Calculated properties

ZrSnSe2Te2 (P2/m) / PBEsol+SOC / density of states within about 0.2 eV of the Fermi level: 0.429 states/eV per atom
InAlW2O8 (Cm, monoclinic) / DFT-PBEsol (remark: doubtful: two programs disagree under PBEsol) / reflectance at 589 nm: 21.67 %
Zr3HfSe6Te2 (P3m1, trigonal), at 1.5 GPa / r²SCAN+D3(BJ) / lattice constant a: 3.789 Å / lattice constant c: 24.71 Å / density: 6.385 g/cm³ / mean distance to the nearest neighbour: 2.705 Å / shortest distance from Zr to its first shell of neighbours: 2.656 Å / longest distance from Zr to its first shell of neighbours: 2.891 Å
BiK3As6Se12 (P-3, trigonal), uniaxial strain ∥ [1-100]: +2% / DFT (r2SCAN) / hole mass (harmonic mean over directions): 1.360 m_e / energy relative to the unstrained cell: 1.147 meV/atom / uniaxial stress, positive in tension: 0.638 GPa